DFT results

At the r2SCAN meta-GGA level, Pd₉CuSn₂ (space group P4/mmm, tetragonal) (uniaxial strain ε = -2% along [110]) shows a density of states within about 0.4 eV of the Fermi level of 0.751 states/eV per atom, an energy relative to the unstrained cell of 2.321 meV/atom and a uniaxial stress, positive in tension of -2.662 GPa. At the DFT-LDA level, La3Co7Pd2 (space group R-3m) (on the lattice of La3Ir7Pd2) shows a density of states within about 0.4 eV of the Fermi level of 1.468 states/eV per atom, a spin polarisation near the Fermi level of -62.12 % and a largest spin moment on one atom of 1.318 μB. At the DFT (PBEsol) level, MnPb4 (space group Fmmm) (remark: not the ground state) shows a density of states within about 0.4 eV of the Fermi level of 0.657 states/eV per atom and a largest spin moment on one atom of 3.284 μB. According to HSE06 hybrid DFT, LaRh2Si2 (space group I4/mmm) has a density of states within about 0.4 eV of the Fermi level of 0.327 states/eV per atom. According to HSE06 hybrid DFT, Ba₃HfZr₂As₆ (space group C2/m, monoclinic) (lattice fixed to that of Ba₃HfZr₂P₆) has a density of states within about 0.4 eV of the Fermi level of 0.126 states/eV per atom. At the DFT (PBEsol) level, Sc₅MnPd₄ (space group P4/mmm, tetragonal) (ferromagnetic (110) planes stacked antiferromagnetically) shows a density of states within about 0.4 eV of the Fermi level of 0.877 states/eV per atom. At the HSE06 hybrid DFT level, Ti₃V₃MoCo (space group R3, rhombohedral) shows a density of states within about 0.4 eV of the Fermi level of 0.714 states/eV per atom. According to WC, ZnNiO2 (space group R3m) (spins parallel) has a density of states within about 0.4 eV of the Fermi level of 0.498 states/eV per atom, a spin polarisation near the Fermi level of -82.42 % and a largest spin moment on one atom of 1.553 μB. At the r²SCAN+rVV10 level, Sn₂Mo₂Se₃Te₅ (space group Cm, monoclinic) (under an applied pressure of 8 GPa) shows a density of states within about 0.4 eV of the Fermi level of 0.455 states/eV per atom. At the MVS level, Y4SnPTe2 (space group Imma) (C2/m order with 62% unlike pairs) shows a density of states within about 0.4 eV of the Fermi level of 0.249 states/eV per atom. At the HSE12s level, orthorhombic URe₂ shows a density of states within about 0.4 eV of the Fermi level of 0.847 states/eV per atom. According to HSE06 hybrid DFT, NbW₂MoS₈ (space group P3m1, trigonal) (+2.4% axial strain along [1-100] at fixed cross-section) has a density of states within about 0.4 eV of the Fermi level of 0.171 states/eV per atom.